compound  space group  functional  remark  highest phonon wavenumber at q = 0 (without LO–TO splitting) [cm-1]
LiMnVF6  P321  r2SCAN+U  without LO-TO splitting  587